Formula & Space group & Method & Largest spin moment on one atom [μB] \\
\hline
tetragonal Bi1 Co1 Na1 O4 & P4_322, no. 95 & r²SCAN & 2.700 \\
monoclinic Fe1 Ge2 Pt1 & P2_1, no. 4 & WC & 1.624 \\